{"formula": "V5Ge3", "sg": "P63/mcm", "case": "+2% uniaxial strain along [1-100], other dimensions held", "xc": "DFT (PBEsol)", "near-Fermi-level density of states (DOS, window half-width ≈ 0.4 eV) [states/eV per atom]": 0.989, "spin polarization near the Fermi level [%]": 2.78, "maximum site-projected spin moment [μ_B]": 0.487, "strain-induced change in total energy [meV per atom]": 3.992, "longitudinal stress in uniaxial tension (+) or compression (−) [GPa]": 5.182}
{"formula": "Al2Cu3Ti", "sg": "P63/mmc", "xc": "LAK", "near-Fermi-level density of states (DOS, window half-width ≈ 0.4 eV) [states/eV per atom]": 0.427}
{"formula": "Hf3Ru4Ge4", "sg": "Immm", "case": "on the lattice of Hf3Ni4Ge4", "xc": "rSCAN", "near-Fermi-level density of states (DOS, window half-width ≈ 0.4 eV) [states/eV per atom]": 0.522}
{"formula": "TiZr3Sb2As2", "sg": "P-3m1", "case": "P3m1 ordering, 5% unlike pairs", "xc": "BLYP", "remark": "doubtful: a label or description may not fit the structure that was computed", "near-Fermi-level density of states (DOS, window half-width ≈ 0.4 eV) [states/eV per atom]": 0.419}
{"formula": "C4H8N2Te4", "sg": "C2/m", "xc": "r2SCAN meta-GGA", "near-Fermi-level density of states (DOS, window half-width ≈ 0.4 eV) [states/eV per atom]": 0.087}
{"formula": "PuB12", "sg": "Fm-3m", "xc": "SCAN+rVV10", "near-Fermi-level density of states (DOS, window half-width ≈ 0.4 eV) [states/eV per atom]": 0.216, "spin polarization near the Fermi level [%]": 29.68, "maximum site-projected spin moment [μ_B]": 4.449}
{"formula": "SnCdCu2Se4", "sg": "Amm2", "xc": "r2SCAN meta-GGA", "near-Fermi-level density of states (DOS, window half-width ≈ 0.4 eV) [states/eV per atom]": 0.288, "configurational energy (I-42m ordering taken as zero) [meV per atom]": 51.53}
{"formula": "Sn2P3O10", "sg": "Cm", "case": "at the lattice parameters of Pb2P3O10", "xc": "r2SCAN meta-GGA", "remark": "doubtful: the average over energy may be far from the value at the Fermi level itself, and can even change the other way", "near-Fermi-level density of states (DOS, window half-width ≈ 0.4 eV) [states/eV per atom]": 0.226}
{"formula": "CrW2Te4Se2", "sg": "P3m1", "case": "FM state", "xc": "vdW-DF-cx", "near-Fermi-level density of states (DOS, window half-width ≈ 0.4 eV) [states/eV per atom]": 0.310, "spin polarization near the Fermi level [%]": 46.01, "maximum site-projected spin moment [μ_B]": 2.443}
{"formula": "Mo3NbSe6Te2", "sg": "P3m1", "case": "-0.8% biaxial strain parallel to (0001)", "xc": "v2-sregTM", "remark": "doubtful: the average over energy may be far from the value at the Fermi level itself, and can even change the other way", "near-Fermi-level density of states (DOS, window half-width ≈ 0.4 eV) [states/eV per atom]": 0.276}
{"formula": "SnCoCuSe4", "sg": "Imma", "xc": "AM05", "near-Fermi-level density of states (DOS, window half-width ≈ 0.4 eV) [states/eV per atom]": 0.412}
{"formula": "Ir3Ru2NiBa3As6", "sg": "F222", "case": "+1.2% biaxial strain parallel to (100)", "xc": "SOGGA", "near-Fermi-level density of states (DOS, window half-width ≈ 0.4 eV) [states/eV per atom]": 0.599}
{"formula": "GeSiC2", "sg": "P3m1", "xc": "TPSS", "near-Fermi-level density of states (DOS, window half-width ≈ 0.4 eV) [states/eV per atom]": 0.154}
{"formula": "Ti6MnCo", "sg": "Fmmm", "xc": "DFT-LDA", "near-Fermi-level density of states (DOS, window half-width ≈ 0.4 eV) [states/eV per atom]": 1.336}
{"formula": "MoO2", "sg": "Pa-3", "case": "at the lattice parameters of RuO2", "xc": "DFT (PBEsol)", "near-Fermi-level density of states (DOS, window half-width ≈ 0.4 eV) [states/eV per atom]": 0.705, "spin polarization near the Fermi level [%]": 21.26, "maximum site-projected spin moment [μ_B]": 1.027}
{"formula": "GaOsO4", "sg": "P21/c", "case": "+1% biaxial strain parallel to (100)", "xc": "LAK", "near-Fermi-level density of states (DOS, window half-width ≈ 0.4 eV) [states/eV per atom]": 0.501}